| Formula | Space group | System | Method | Remark | Result |
|---|---|---|---|---|---|
| Ru$_2$CoNiGe$_4$ | Cm | (010)-oriented surface, 7.5 Å film | vdW-DF-cx | - | N(E) within ~0.2 eV of E$_F$ 0.598 states/eV per atom |
| InAl$_2$B$_2$As$_5$ | Cm | (010)-oriented surface, 7.5 Å film | HSE | - | average nearest-neighbor distance 2.224 angstrom; slab thickness between the outermost nuclei 6.864 angstrom; min. internuclear distance 2.035 angstrom |
| YRhAu$_2$ | I$\bar{4}$m2 | (100)-oriented surface, 10.4 Å film | r²SCAN | - | surface energy γ 1.42 J/m2 |
| PbCl$_2$F | I4/mmm | - | GGA-PBEsol | - | m$_h$* (harmonic average over directions) 0.521 m₀; highest Gamma-point phonon wavenumber of the calculated cell 397.7 cm⁻¹ |
| Pb$_4$CdS$_3$Se$_2$ | I4mm | (100)-oriented surface, 8.4 Å film | GGA-PBEsol | - | surface energy γ 0.31 J/m2 |
| MnB$_2$ | P6/mmm | Ga$_{B}$, 1 in 16 | GGA-PBEsol | - | N(E) within ~0.4 eV of E$_F$ 0.289 states/eV per atom; total magnetic moment per cell 0.001 Bohr magnetons; max. atomic spin moment m$_s$ 2.119 Bohr magnetons |
| Mo3B2 | P4/mbm | Mg substituting for Mo (6-fold site), 16.7% Mg | LAK | - | N(E) within ~0.4 eV of E$_F$ 0.308 states/eV per atom |
| Au4In10Bi | P-1 | neutral Au vacancy (site 1 of 2), 30-atom cell | HISS | - | N(E) within ~0.4 eV of E$_F$ 0.331 states/eV per atom |
| Co$_3$Ni$_2$Si$_5$ | P4/mmm | (110)-oriented surface, 3.9 Å film | HISS | - | calculated energy gap 0.00 eV |
| TaNb2WS8 | R3m | Br substituting for S (site 5 of 8), 1 in 24 | PET-OMAD-S (machine-learned potential) | doubtful: it includes the strain energy of another functional's geometry | ΔE$_{sub}$ -0.12 eV |
| CaTlInPbBr$_6$ | R3 | - | HSE | - | atomic volume 37.8 Å3/atom |
| thortveitite (Sc$_2$Si$_2$O$_7$) | C2/m | Lu$_{Sc}$, 1 in 6 | r²SCAN | - | ΔE$_{sub}$ -0.24 eV |
| NbNi5 | P-1 | - | GGA-PBEsol | - | atomic volume 11.4 Å3/atom |
| Mg$_2$PbS$_3$ | P$\bar{3}$m1 | (11$\bar{2}$0)-oriented surface, 5.7 Å film | HISS | - | conduction band minimum below the vacuum level 3.97 eV |
| Ni3Au2In2 | R-3m | (0001) surface, 20.0 Å film | DFT-LDA | doubtful: it includes the strain energy of another functional's geometry | surface energy γ 1.41 J/m2 |
| HfTi2Te5Se | Cc | - | MACE-MPA-0 (machine-learned potential) | doubtful: it includes the strain energy of another functional's geometry | enthalpy of formation -0.84 eV per atom |